At the r²SCAN level, an O atom (bonded to 1 In, 1 Ga and 1 Zn; 3.18 Å from the defect) at an O vacancy holding one H (charge +1; as H on metal; the missing O was bonded to 2 In and 1 Ga; nearest metals Ga at 1.8 Å, In at 2.3 Å, In at 2.4 Å, Ga at 3.3 Å and In at 3.4 Å) in low-density a-InGaZnO4 model with ρ = 5.24 g·cm⁻³ (remark: not checked against measurements; a learned potential made the glass; without the cell's charged background, about 0.2 eV higher per unit of positive charge; with the core hole its sign may differ) shows an O 1s BE shift (initial state only) vs. mean O BE of the defect-free film of 0.30 eV and an O 1s binding energy shift in the initial-state approximation, relative to the same atom without the defect of 0.43 eV.